Computed values

formula, space group, system, method, remark, result
cobalt metal, P6_3/mmc, "in tension along [0001], other stresses relaxed", DFT-PBEsol, past the first instability in PBEsol, magnetic moment per 2-atom cell at 12.5% tensile strain 3.34 μB; magnetic moment per 2-atom cell at 15% tensile strain 3.37 μB; magnetic moment per 2-atom cell at 17.5% tensile strain 3.4 μB; magnetic moment per 2-atom cell at 20% tensile strain 3.43 μB; magnetic moment per 2-atom cell at 22.5% tensile strain 3.46 μB; magnetic moment per 2-atom cell at 25% tensile strain 3.48 μB
Ga_Si near the interface of the SiO2-capped polar faces of GaN, -, "3.5 Å into the amorphous SiO2 from interface 1, the Ga face, (0001), of GaN against SiO2, at a site bonded to 4 O", DFT-HSE06, one site in one model, "total spin moment in charge state -1 0.00 μB; distance from the Ga atom to its nearest bonded neighbor, O, in the -1 charge state 1.817 angstrom; intrinsic atomic orbital charge, Ga atom, q = -1 1.21 e"
Cu at the Σ3 (112)[1-10] symmetric tilt grain boundary in fcc Rh, -, "substituting for Rh, 2.83 solute atoms per nm²", DFT-r2SCAN, -, smallest distance between an copper atom and any rhodium atom 2.57 angstrom; net atomic charge of the Cu solute from Bader analysis 0.22 e; dilation normal to the GB plane relative to the clean GB -0.05 angstrom
non-crystalline In-Zn oxide of metal composition In:Zn = 1:2, -, "O atom (bonded to 2 In and 2 Zn; 2.57 Å from the defect) at interstitial H (charge -1; as a hydroxyl; nearest metals Zn at 2.5 Å, Zn at 2.6 Å, Zn at 2.6 Å, In at 2.7 Å and In at 2.7 Å)", DFT-r2SCAN, "such values missed their lab check; a learned potential made the glass; it may ionize in a larger cell; metals trap two of the electrons, and in HSE06 such forms are almost never as stable as charge +1; includes a lasting rearrangement of the glass", ¹⁷O C_Q -2.47 MHz; η_Q 0.58
amorphous In-Ga oxide (In:Ga = 1:1), -, "In atom (neighbours O at 2.14, 2.14, 2.15, 2.15 and 2.19 Å; nearest metal Ga at 3.02 Å; 7.16 Å from the defect) at an O vacancy holding one H (charge 0; as H on metal; the missing O was bonded to 1 In and 2 Ga; nearest metals Ga at 1.8 Å, In at 2.1 Å, Ga at 2.8 Å, In at 3.5 Å and Ga at 3.7 Å)", LAK on r2SCAN geometries, not checked against measurements; a learned potential made the glass; it may ionize in a larger cell; the isotropic part lacks core polarization; this form is never the stable one in HSE06, ¹¹⁵In Fermi contact hyperfine coupling 77.0 MHz; smallest-magnitude principal value of the ¹¹⁵In hyperfine tensor 76.0 MHz; second-strongest principal hyperfine coupling to the indium-115 nucleus 76.0 MHz; largest-magnitude eigenvalue of the In-115 hyperfine matrix 80.0 MHz
monoclinic HfO2(010) between TiN(001) electrodes with 3.7 more O per nm², -, N atom (bonded to 5 Ti at 2.04 to 2.10 Å; 2.3 Å from the defect's centre; 2.2 Å into the electrode from the electrode's outer plane) at a Ti vacancy (in the electrode's outer plane) in a stack, r2SCAN ΔSCF, atoms' shifts narrowly missed their lab check; one small model of the interface; includes a wider rearrangement of the stack; atoms move off their sites, Fermi-level-referenced N 1s binding energy (calibrated with one measured line) 396.59 eV; N 1s XPS chemical shift from the mean line of the electrode interior in the defect-free stack -0.57 eV
SiO2/Si(001) stack compressed biaxially by 1.5%, -, Si atom (bonded to 3 O at 1.62 to 1.64 Å and 1 Si at 2.39 Å; 1.5 Å from the defect's centre; 1.3 Å into the amorphous SiO2 from the interface) at an O vacancy (charge 0; 2.7 Å into the amorphous SiO2 from the interface) in a stack, HSE06 ΔSCF, atoms' shifts narrowly missed their lab check; one small model of the interface; the frozen core made Si's shifts 12% too large in test molecules; includes this model's interface dipole, Si 2p CLS vs. the average BE inside defect-free Si 3.09 eV
"Si0.5Ge0.5(100)-(2×1), with one H on each dimer atom", -, "etch step (*GeH)(*Si)2SiH + Cl2(g) → (*Si)2SiHCl + *GeHCl (Cl2 breaking the Si-Ge dimer bond), at the Si that starts bonded to H at 1.49, Si at 2.35, Si at 2.36 and Ge at 2.46 Å, whose 2.46 Å bond breaks, 1.22 nm² cell", HSE06-D3(BJ)//r2SCAN+rVV10, "r2SCAN+rVV10 missed its lab check on barriers; a lower path may exist; for an etchant aimed at that atom, though a free one may go elsewhere; one random arrangement of the alloy; the molecule's second half may instead land elsewhere or escape", reverse activation barrier 3.51 eV
the gas-phase protolysis HfCl4 + HN(CH3)2 → Hf(N(CH3)2)Cl3 + HCl, -, -, CCSD(T)//ωB97X-D3(BJ), "the same calculation in ωB97M-V missed its lab check on activation energies; the saddle lies below the separated products; its basis overbinds saddles with such heavy atoms, so the barrier is probably too low", 298 K activation enthalpy for the singlet channel measured from the separated-reactant asymptote 50.5 kJ/mol
baddeleyite (zirconium(IV) oxide), -, "C–Nb complex (C(O)–Nb(Zr)), charge 0, spin 1/2, on the O site with 4 Zr at a mean 2.21 Å, about C1 symmetry, nucleus: O with 1 Nb at 2.03 Å and 2 Zr at 2.10 to 2.16 Å, 2.74 Å from the atom with the most spin", DD-PBE0 on HSE06 geometries, this charge is never the stable one, a_iso(¹⁷O) -6.57 MHz; anisotropic part b of the ¹⁷O hyperfine interaction (A∥ = a_iso + 2b) -2.88 MHz; ¹⁷O NQCC -1.65 MHz; integrated spin magnetization in the atom's Voronoi volume 0.016 electrons
the reaction Co(acac)2* → Co(CH3C(O)CHC(CH2)O)(acac)* + H* on Al/Co-terminated CoAl(110), -, acac: acetylacetonate, r2SCAN+rVV10//rev-vdW-DF2, "the same calculation in rev-vdW-DF2 missed its lab check; the energy of spin polarization is rev-vdW-DF2's; the program warned about an electronic state; may be bound too weakly, as this method favours another spin; the slab's lower magnetic state isn't used", energy barrier for the surface reaction from the adsorbed initial state 0.56 eV
HfZrO4, Pc, "Si on Hf's site next to W on Hf's site, polar orthorhombic phase, Hf and Zr in alternate (001) planes, charge -1, spin 3/2, about C1 symmetry, nucleus: O with 1 Si at 1.67 Å and 2 Zr at 2.16 to 2.32 Å, 3.15 Å from the atom with the most spin", DFT-HSE06, -, principal component of A(¹⁷O) with the smallest absolute value -4.11 MHz; ¹⁷O principal hyperfine coupling constant (middle by magnitude) -4.18 MHz; ¹⁷O principal hyperfine coupling constant (largest in magnitude) -7.11 MHz; core-polarization contribution to the ¹⁷O isotropic hyperfine coupling constant 0.55 MHz
vacuum-separated ZrO2 (-111) slab containing 6 cation layers and constructed from the monoclinic structure (space group P21/c), -, "bare, doped with 1 Nb for Zr and 1 N for O per 44 Å² cell, dopants in the outermost cation layer", PBEsol on r2SCAN+rVV10 geometries, the same calculation in r2SCAN+rVV10 missed its lab check, "segregation energy relative to the film centre, negative if favourable -0.445 eV per Nb"
Ge(111) with one H on every top Ge atom after H→Br exchange of 7.2 per nm², -, "removal of one surface atom as GeBr2(g), 1.25 nm² cell", rev-vdW-DF2//r2SCAN+rVV10, not checked against measurements; an upper bound, "removal energy at the easiest site found, with any ligands taken from the surface 2.63 eV"
non-crystalline In-Ga oxide of metal composition In:Ga = 1:2, -, "Ga atom (bonded to 5 O; 3.74 Å from the defect) at an O vacancy (charge 0; the missing O was bonded to 3 In and 1 Ga; nearest metals Ga at 1.8 Å, In at 2.0 Å, In at 2.0 Å, In at 2.8 Å and In at 3.6 Å)", HSE06 on r2SCAN geometries, such values missed their lab check; a learned potential made the glass, NQCC C_Q for Ga-71 19.4 MHz
interstitial Cu at the Σ3 (111)[1-10] symmetric tilt grain boundary in rock-salt TiN, -, one solute atom per 0.70 nm², RPBE, not checked against measurements; the fracture surfaces are metastable, "free-surface minus interface segregation energy per solute atom (Rice-Wang, negative = embrittling), with the most stable site on either fracture surface -7.17 eV"